First-principles data

r²SCAN run on orthorhombic Sn₅Zn₃Ba₂ (Ibam, #72) finished: density of states at the Fermi level = 0.27 per eV per atom
r2SCAN+U run on monoclinic VCu₄Cl₆F (Cm, #8) finished: orbital-resolved DOS at E_F for Cu 3d (eV⁻¹ per Cu atom) = 0.97, orbital-resolved DOS at E_F for V 3d (eV⁻¹ per V atom) = 1.06, orbital-resolved DOS at E_F for Cl 3p (eV⁻¹ per Cl atom) = 0.19, orbital-resolved DOS at E_F for F 2p (eV⁻¹ per F atom) = 0.14